Computed values

We ran r2SCAN+D3(BJ) on Ti4LaSr2NaO12 in P-42m ((001) biaxial strain, ε = -1.6%) and found that its cell volume per atom is 11.4 Å3/atom.

We ran PBEsol on CuAu-type PtNi (spin polarization neglected) and found that its cell volume per atom is 12.7 Å3/atom.